Calculations on Sc2Al2SiO8 (space group #12) with DFT-PBE yield a calculated energy gap of 3.8 eV.